DFT results

NbVAs2 (#62) was studied in DFT-r2SCAN, where its Nb 4d projected DOS at the Fermi level (states/eV per Nb atom) equals 0.18, its V 3d projected DOS at the Fermi level (states/eV per V atom) equals 0.22, its As 4s projected DOS at the Fermi level (states/eV per As atom) equals 0.002 and its As 4p projected DOS at the Fermi level (states/eV per As atom) equals 0.032.
Eu3SbO6 (#148) was studied in DFT-r2SCAN, where its average Bader volume of Eu equals 18.0 Å3, its average Bader volume of Sb equals 9.2 Å3 and its average Bader volume of O equals 15.6 Å3.
Within r2SCAN+rVV10, Cs6AuBr3F2 (#12) is found to have a formation energy relative to the convex hull of 89 meV/atom, an energy of cohesion of 3.19 eV atom⁻¹, a density of 4.58 g/cm³ and an E_form (SOC) of -1.956 eV atom⁻¹.
Within r2SCAN+rVV10, BaPtBi3 (#31) is found to have a ΔHf of -0.56 eV atom⁻¹.
La2Ni4As3P (#115) was studied in DFT-r2SCAN, where its La 5d electron count per atom (filled states) equals 2.3, its occupied La 5d band center relative to the Fermi level equals -3.31 eV, its La 4f electron count per atom (filled states) equals 0.2, its occupied La 4f band center relative to the Fermi level equals -2.06 eV, its Ni 3d electron count per atom (filled states) equals 8.9 and its occupied Ni 3d band center relative to the Fermi level equals -2.10 eV.
Within r2SCAN+rVV10, CsTmSiS4 (#19) is found to have a bulk modulus of 30 GPa.
Y4CoPd3 (#123) was studied in DFT-r2SCAN, where its average Bader volume of Y equals 15.6 Å3, its average Bader volume of Co equals 24.1 Å3 and its average Bader volume of Pd equals 27.1 Å3.
Within DFT-r2SCAN, Zr5Pb3Sn (P63/mcm) is found to have a D(EF) of 0.49 per eV per atom.